## hexagonal zirconium mononitride (P6$_{3}$/mmc, #194)
GGA-PBEsol results
DOS within ~0.4 eV of E$_{F}$: 0.263 states/eV per atom

## monoclinic ordered Zr$_{0.5}$Ti$_{0.5}$SiGe (P2, #3), Hf$_{Zr}$ (next to 6 Ge and 4 Si), substitution level 1/4
PW91 results
DOS within ~0.4 eV of E$_{F}$: 0.345 states/eV per atom

## YCuAsP (P4/nmm), Pb substituting for As, 12.5% Pb
DFT-LDA results
remark: doubtful
DOS within ~0.4 eV of E$_{F}$: 0.240 states/eV per atom

## tetragonal WCoSi$_{4}$ (P4/mmm, #123), Co$_{i}^{×}$, supercell size: 24 atoms
GGA-PBEsol results
DOS within ~0.4 eV of E$_{F}$: 0.360 states/eV per atom
near-E$_{F}$ spin polarization: -2.34 %
total spin moment per cell: 0.458 μ_B
largest atomic spin magnetic moment: 0.286 μ_B

## trigonal TiSnSe$_{4}$ (P-3m1, #164), titanium-site vanadium, doped at 1 in 4, biaxially strained by +1% in the (0001) plane
DFT-LDA results
DOS within ~0.4 eV of E$_{F}$: 0.382 states/eV per atom
near-E$_{F}$ spin polarization: 31.41 %
total spin moment per cell: 1.298 μ_B
largest atomic spin magnetic moment: 1.194 μ_B

## trigonal Ni$_{2}$In$_{3}$ (P-3m1, #164), V$_{In}^{×}$ (6-fold site), supercell size: 30 atoms
GGA-PBE results
DOS within ~0.4 eV of E$_{F}$: 0.403 states/eV per atom

## rhombohedral Hf$_{3}$NbC$_{4}$ (R-3m, #166), V$_{Nb}^{×}$, supercell size: 32 atoms
GGA-PBE results
DOS within ~0.4 eV of E$_{F}$: 0.265 states/eV per atom

## rhombohedral ZrAg (R-3m, #166)
GGA-PBEsol results
DOS within ~0.4 eV of E$_{F}$: 0.904 states/eV per atom

## MgLaGa (P31m)
DFT-LDA results
DOS within ~0.4 eV of E$_{F}$: 0.541 states/eV per atom

## tetragonal Si$_{2}$CGe (P-4m2, #115), F$_{i}^{×}$, supercell size: 32 atoms
GGA-PBE results
DOS within ~0.4 eV of E$_{F}$: 0.183 states/eV per atom

## trigonal YAl$_{2}$Ge$_{2}$ (P-3m1, #164)
revTPSS results
DOS within ~0.4 eV of E$_{F}$: 0.305 states/eV per atom

## tetragonal lithium aluminide (I4$_{1}$/amd, #141), Mg$_{Li}$, doped at 1 in 16, biaxially strained by -0.75% in the (001) plane
r²SCAN results
DOS within ~0.4 eV of E$_{F}$: 0.187 states/eV per atom

## trigonal Hf$_{2}$TiCN$_{2}$ (P3m1, #156), V$_{C}^{×}$, supercell size: 24 atoms
GGA-PBE results
DOS within ~0.4 eV of E$_{F}$: 0.318 states/eV per atom

## Sn2S2SeTe (P3m1), Bi substituting for Sn (next to 3 Se and 3 Te), under -0.75% of biaxial strain in the (0001) plane (on the ordered crystal's own axes), 25% Bi
r²SCAN+rVV10 results
DOS within ~0.4 eV of E$_{F}$: 0.269 states/eV per atom

## cubic CaAu$_{5}$ (F-43m, #216)
PBE+D4 results
DOS within ~0.4 eV of E$_{F}$: 0.318 states/eV per atom

## cubic ruthenium metal (Fm-3m, #225), Fe$_{Ru}$, substitution level 1/27
GGA-PBEsol results
DOS within ~0.4 eV of E$_{F}$: 1.034 states/eV per atom
near-E$_{F}$ spin polarization: -2.09 %
total spin moment per cell: 1.26 μ_B
largest atomic spin magnetic moment: 1.833 μ_B

## trigonal Ga$_{3}$PAsSb (P3m1, #156), Li$_{i}^{×}$, supercell size: 24 atoms
GGA-PBE results
DOS within ~0.4 eV of E$_{F}$: 0.150 states/eV per atom

## rhombohedral TaW$_{2}$N$_{3}$ (R32, #155)
r²SCAN results
DOS within ~0.4 eV of E$_{F}$: 0.447 states/eV per atom

## cubic MnPtSb (F-43m, #216), V$_{Mn}^{×}$, supercell size: 24 atoms
r²SCAN results
DOS within ~0.4 eV of E$_{F}$: 0.400 states/eV per atom
near-E$_{F}$ spin polarization: 19.43 %
total spin moment per cell: 28.35 μ_B
largest atomic spin magnetic moment: 4.120 μ_B

## tetragonal CoAl$_{3}$ (P4/mmm, #123), V$_{Al}^{×}$ (13-fold site), supercell size: 32 atoms
DFT-LDA results
DOS within ~0.4 eV of E$_{F}$: 0.477 states/eV per atom

## tetragonal Co$_{2}$NiAl (I4/mmm, #139)
GGA-PBEsol results
DOS within ~0.4 eV of E$_{F}$: 1.189 states/eV per atom
near-E$_{F}$ spin polarization: -53.42 %
largest atomic spin magnetic moment: 1.110 μ_B

## tetragonal silver(I,III) oxide (P4$_{2}$/mmc, #131)
SCAN results
DOS within ~0.4 eV of E$_{F}$: 0.478 states/eV per atom

## cubic FeMo (Pm-3m, #221)
GGA-PBE results
DOS within ~0.4 eV of E$_{F}$: 1.031 states/eV per atom
near-E$_{F}$ spin polarization: 34.05 %
largest atomic spin magnetic moment: 2.074 μ_B
alloy formation energy referenced to the Im-3m phases of molybdenum and iron: 174.7 meV/atom

## trigonal Ti$_{2}$Pt$_{3}$Se$_{10}$ (P-3m1, #164), Pt$_{Ti}^{×}$, supercell size: 45 atoms
GFN1-xTB (tight binding) results
DOS within ~0.4 eV of E$_{F}$: 0.595 states/eV per atom

## tetragonal BaCuZnAs$_{2}$ (I-4m2, #119)
r²SCAN results
DOS within ~0.4 eV of E$_{F}$: 0.397 states/eV per atom

## monoclinic Co$_{3}$Ni$_{2}$Si$_{10}$ (C2/m, #12), Al$_{Si}$ (next to 2 Co and 2 Ni), 3.33% Al-doped
GGA-PBE results
DOS within ~0.4 eV of E$_{F}$: 0.239 states/eV per atom

## ScTiCo4 (F-43m), Hf substituting for Ti, 1 in 4
GGA-PBE results
DOS within ~0.4 eV of E$_{F}$: 1.296 states/eV per atom
near-E$_{F}$ spin polarization: -35.38 %
total spin moment per cell: 11.03 μ_B
largest atomic spin magnetic moment: 0.901 μ_B

## Pt3TeSSe4 (Cm)
vdW-DF-C09 results
DOS within ~0.4 eV of E$_{F}$: 0.281 states/eV per atom

## 3R-calcium disilicide, Sb$_{Si}$, 6.25% Sb doping, -1.2% biaxial strain in the (0001) plane
GGA-PBEsol results
DOS within ~0.4 eV of E$_{F}$: 0.288 states/eV per atom

## Cu3Ni5 (I4/mmm), Mn substituting for Cu (next to 4 Cu and 8 Ni), 16.7% Mn
WC results
remark: doubtful
DOS within ~0.4 eV of E$_{F}$: 1.149 states/eV per atom
near-E$_{F}$ spin polarization: -32.67 %

## cubic FeNi$_{3}$O$_{4}$ (Pm-3m, #221)
GGA-PBE results
remark: not the ground state; doubtful
DOS within ~0.4 eV of E$_{F}$: 0.817 states/eV per atom
near-E$_{F}$ spin polarization: -61.11 %

## NbW2MoS8 (P-6m2)
rVV10 results
remark: doubtful
DOS within ~0.4 eV of E$_{F}$: 0.196 states/eV per atom